First-principles data

We ran rev-vdW-DF2 on the step from cyclo[C(CH2)CHCHCHCH]* and O* (initial state) to cyclo[C(CH)CHCHCHCH]* and OH* (final state) on the Ru(0001) facet and found that its stretched C-H bond length in the TS geometry (bond breaking) is 1.51 angstrom, its length of the forming H-O bond in the transition state is 1.24 angstrom, its abs(ν_imag) at the TS, rigid slab is 1522 cm-1, its net Bader charge of the adsorbate at the transition state is -1.25 e and its ZPE correction to E_a,fwd is -0.19 eV. When the surface reaction CH2CHCCH2_ads → CH2CCHCH_ads + H_ads on single-crystal Rh(111) is calculated with rev-vdW-DF2, the stretched C-H bond length in the TS geometry (bond breaking) is 1.58 angstrom, the abs(ν_imag) at the TS, rigid slab is 792 cm-1, the net Bader charge of the adsorbate at the transition state is -0.37 e and the ZPE correction to E_a,fwd is -0.14 eV. We ran rev-vdW-DF2 on H loss from adsorbed cyclopentadienyl to give cyclo[CCHCHCHCH]* and H* on Ir(111) and found that its stretched C-H bond length in the TS geometry (bond breaking) is 1.57 angstrom, its abs(ν_imag) at the TS, rigid slab is 941 cm-1, its net Bader charge of the adsorbate at the transition state is -0.17 e and its ZPE correction to E_a,fwd is -0.19 eV. When the reaction cyclo[C(CC)CHCHCHCHCH]* → cyclo[C(CC)CCHCHCHCH]* + H* on Mo(111) is calculated with rev-vdW-DF2, the stretched C-H bond length in the TS geometry (bond breaking) is 1.69 angstrom, the abs(ν_imag) at the TS, rigid slab is 900 cm-1, the net Bader charge of the adsorbate at the transition state is -2.40 e and the ZPE correction to E_a,fwd is -0.20 eV.